{"formula": "orthorhombic KAg2Cl3", "sg": "Immm, no. 71", "xc": "GAM", "hole mass (harmonic mean over directions) [m_e]": 1.381, "shear modulus (Hill average) [GPa]": 6.27, "Young's modulus (Hill average) [GPa]": 17.20, "Poisson's ratio (Hill average)": 0.371, "longitudinal speed of sound in a polycrystal [km/s]": 2.919}
{"formula": "tetragonal MgTl2SnS4", "sg": "I-42m, no. 121", "xc": "r2SCAN", "hole mass (harmonic mean over directions) [m_e]": 0.634}
{"formula": "rhombohedral Zn4SSe2Te", "sg": "R3m, no. 160", "xc": "PBEsol", "hole mass (harmonic mean over directions) [m_e]": 0.227, "shear modulus (Hill average) [GPa]": 28.26, "Young's modulus (Hill average) [GPa]": 73.70, "elastic constant C11 [GPa]": 106.4, "elastic constant C12 [GPa]": 42.47}
{"formula": "cubic LiZrRhSn", "sg": "F-43m, no. 216", "xc": "r2SCAN", "remark": "doubtful", "hole mass (harmonic mean over directions) [m_e]": 0.901}
{"formula": "rhombohedral RbRhO2", "sg": "R-3m, no. 166", "xc": "M11-L", "remark": "doubtful", "hole mass (harmonic mean over directions) [m_e]": 3.045}
{"formula": "orthorhombic CaGa2Se4", "sg": "Cccm, no. 66", "xc": "PBEsol", "hole mass (harmonic mean over directions) [m_e]": 0.557, "shear modulus (Hill average) [GPa]": 22.09, "Young's modulus (Hill average) [GPa]": 55.33, "highest zone-centre vibration of the computed cell [cm⁻¹]": 288.4, "Poisson's ratio (Hill average)": 0.253, "longitudinal speed of sound in a polycrystal [km/s]": 3.725}
{"formula": "orthorhombic Li3Nb3FeOs2Sn3", "sg": "Imm2, no. 44", "xc": "PBEsol", "remark": "doubtful", "hole mass (harmonic mean over directions) [m_e]": 0.637}
{"formula": "trigonal InGaAlSb3", "sg": "P3m1, no. 156", "xc": "r2SCAN", "remark": "doubtful: the gap is so narrow that the bands may be inverted", "hole mass (harmonic mean over directions) [m_e]": 0.066}